{"compound": "zinc-blende gallium(III) arsenide", "system": "Si_As–Si_As, charge -1, spin 1/2, about C2v symmetry, nucleus: As with 4 Ga at 2.45 to 2.46 Å, 8.05 Å from the atom with the most spin, mean of 2 alike", "method": "HSE06 hybrid DFT", "remark": "probably depends on the cell's size; the isotropic part lacks core polarization; in a test radical the isotropic part was over 25% off the all-electron value", "⁷⁵As isotropic hyperfine coupling constant a_iso [MHz]": 1.61, "⁷⁵As anisotropic hyperfine constant b (A∥ = a + 2b) [MHz]": 8.29}